titanium (space group P6₃/mmc, hexagonal), free-standing [0001] NW (diameter 0.44 nm), 4 atoms/cell, competing magnetic order, max. local moment 0.9 μB, net 2.82 μB/cell; RPBE on rescaled r2SCAN geometries (remark: a lower magnetic state may have been missed); total energy per 4-atom cell referenced to the spin configuration whose moments reach 0.53 μB and add up to 1.63 μB: 0.061 eV